Calculated properties

Compound & Symmetry & Functional & Result \\
\hline
GaBi$_2$O$_5$ & C2/c & r2SCAN & main component V$_{zz}$ of the EFG tensor at Ga -2.49 ×10²¹ V/m²; EFG asymmetry (Ga) 0.47; Ga quadrupolar coupling constant C$_Q$ (absolute value) 10.3 MHz; highest NQR transition frequency for Ga 5.34 MHz \\
LaSc5Mg4 & P4/mmm & r2SCAN & electronic DOS at the Fermi energy 0.83 per eV per atom \\